DFT results

Nb4VB6 (Cmmm); r2SCAN meta-GGA; ε2 at 0.5 eV excluding the intraband (Drude) term 70; ε2 at 0.75 eV excluding the intraband (Drude) term 38; ε2 at 1 eV excluding the intraband (Drude) term 34; ε2 at 1.25 eV excluding the intraband (Drude) term 29; ε2 at 1.5 eV excluding the intraband (Drude) term 26; ε2 at 2 eV excluding the intraband (Drude) term 20
Ag5Se2S (Imm2); r2SCAN meta-GGA; ε2 at 3 eV excluding the intraband (Drude) term 4.5; ε2 at 5 eV excluding the intraband (Drude) term 7.1
ScCuBi2 (P4/nmm); r2SCAN meta-GGA; ε2 at 0.5 eV excluding the intraband (Drude) term 54; ε2 at 0.75 eV excluding the intraband (Drude) term 30; ε2 at 1 eV excluding the intraband (Drude) term 32; ε2 at 1.25 eV excluding the intraband (Drude) term 36; ε2 at 1.5 eV excluding the intraband (Drude) term 34; ε2 at 2 eV excluding the intraband (Drude) term 26
MoPd3Cu2 (P4/mmm); r2SCAN meta-GGA; ε2 at 3 eV excluding the intraband (Drude) term 16; ε2 at 5 eV excluding the intraband (Drude) term 6.8
Ba6PSe2Br3 (C2/m); r2SCAN+rVV10; ε2 at 3 eV excluding the intraband (Drude) term 1.5; ε2 at 5 eV excluding the intraband (Drude) term 3.2
Cu2Au2Zn3 (R-3m); r2SCAN meta-GGA; ε2 at 0.5 eV excluding the intraband (Drude) term 57; ε2 at 0.75 eV excluding the intraband (Drude) term 25; ε2 at 1 eV excluding the intraband (Drude) term 11; ε2 at 1.25 eV excluding the intraband (Drude) term 5.9; ε2 at 1.5 eV excluding the intraband (Drude) term 4.5; ε2 at 2 eV excluding the intraband (Drude) term 4.8
LaAuPb (P63/mmc); r2SCAN meta-GGA; ε2 at 0.5 eV excluding the intraband (Drude) term 13; ε2 at 0.75 eV excluding the intraband (Drude) term 53; ε2 at 1 eV excluding the intraband (Drude) term 45; ε2 at 1.25 eV excluding the intraband (Drude) term 36; ε2 at 1.5 eV excluding the intraband (Drude) term 26; ε2 at 2 eV excluding the intraband (Drude) term 18
Zr2B (Cmcm); r2SCAN meta-GGA; ε2 at 3 eV excluding the intraband (Drude) term 13; ε2 at 5 eV excluding the intraband (Drude) term 9.4